| Crystal | Symmetry | System | Functional | Remark | Result |
|---|---|---|---|---|---|
| Li8Na4SbSn3 | Pm-3m | - | r2SCAN meta-GGA | - | bulk modulus 28 GPa |
| Cu9SrZn4 | I4/mcm | compare: mixture | LDA against the same mixture relaxed again | - | energy in LDA above the mixture of its competing phases -1 meV per atom |
| AlGeO6Sr2 | Fm-3m | - | DFT (PBEsol) | - | net magnetic moment 0.00 μB per atom |
| B11BeZr6 | P-62m | - | r2SCAN meta-GGA | - | volume 10.5 Å³ per atom |
| chalcopyrite As2CdSi | I-42d | (1 0 1) slab | r2SCAN meta-GGA | - | surface energy 0.80 J/m² |
| CrB-type BNb | - | - | r2SCAN meta-GGA | - | ratio of the second-greatest to the greatest of the three principal plasma energies 0.98; share of sunlight that a flat surface absorbs 43 %; transmittance of daylight through a film 200 nm thick 0.00 %; plasmonic quality −ε1/ε2 at 555 nm 0.00; reflectance at 555 nm 51 %; contrast of the reflectance between polarisations at 555 nm 3 points |
| GaInTe5 | I-4 | temperature: 300 | Boltzmann equation in r2SCAN | - | mean lattice thermal conductivity at 300 K by the Boltzmann equation in r2SCAN 2.01 W/(m K); lattice thermal conductivity in its worst direction at 300 K by the Boltzmann equation in r2SCAN 1.64 W/(m K); ratio of the best direction's lattice thermal conductivity to the worst's at 300 K by the Boltzmann equation in r2SCAN 1.68; mean width of the phonons, as a share of their frequency, at 300 K by the Boltzmann equation in r2SCAN 1.64 %; share of the lattice thermal conductivity that is tunnelling between modes at 300 K by the Boltzmann equation in r2SCAN 2.34 % |
| BeTe | P63mc | - | perturbation theory (r2SCAN) | - | electronic permittivity, as AMSET was given it 6.9 |
| Tc3N | P-3m1 | - | r2SCAN meta-GGA | - | volume 11.9 Å³ per atom |
| Nb3W | Fm-3m | (211) surface | DFT (PBEsol) | - | work function 3.92 eV |
| B6O13Zn4 | I-43m | (3 2 1) slab | DFT (PBEsol) | may be polar | surface energy 1.42 J/m² |
| CoIrSb5As | C2/m | - | r2SCAN meta-GGA | - | volume 23.3 Å³ per atom |
| BeCdP4Si2 | I-4 | - | phonons at Γ and the response to a field (r2SCAN) | - | static permittivity, as AMSET was given it 11.2; polar phonon's effective energy 54 meV |
| Al2BeN4Si | I-4 | - | r2SCAN+rVV10 | - | calculated band gap 3.99 eV |
| GaAlSi2As2 | Pmn21 | - | r2SCAN+rVV10 | - | density 3.86 g/cm³; energy above competing phases 23 meV/atom; cohesive energy 4.08 eV/atom |
| O5TaV | P4/n | - | r2SCAN+U | - | formation energy -2.77 eV per atom |
| As2GeSn | R3m | - | r2SCAN+rVV10 | - | volume 26.4 Å³ per atom |
| KNbS2 | P-6m2 | - | r2SCAN+rVV10, without spin-orbit coupling, over all directions | - | mean electron effective mass 0.97 electron masses |
| alpha-O4SiZn2 | - | (11-20) slab | DFT (PBEsol) | - | surface energy 1.01 J/m² |
| B6O11Sr2 | P2/c | - | r2SCAN+rVV10 | - | lowest optical vibration at Γ 19 cm⁻¹; highest vibration at Γ, with the longitudinal shift 1608 cm⁻¹ |
| LuOSi3 | P-3m1 | - | HSE06 hybrid DFT | - | calculated least direct gap 1.77 eV |
| RhSn | P6/mmm | (20-21) slab | r2SCAN meta-GGA | - | work function 4.61 eV |
| As4SeTa5 | P-6m2 | - | DFT (PBEsol) | - | shear modulus 112 GPa; Young's modulus 280 GPa |
| Au8Hg3O16Zn | P-4m2 | - | r2SCAN+rVV10 | - | formation energy -0.25 eV per atom |